When solid Fe(C17H29)(C13H19) (C17H29 has SMILES CC(C)(C)c1cc(C(C)(C)C)[c-](C(C)(C)C)c1, C13H19 has SMILES C=C(C)[CH-]C1=CCC2CC1C2(C)C) (molecular crystal, space group P212121, 4 formula units per primitive cell) is calculated with rev-vdW-DF2, the mean bond length ⟨d(Fe–C)⟩ is 2.096 Å, the shortest nonbonded H...H distance between molecules is 2.08 Å, the closest approach of carbon and hydrogen atoms in different molecules is 2.71 Å and the shortest nonbonded C...C distance between molecules is 3.46 Å.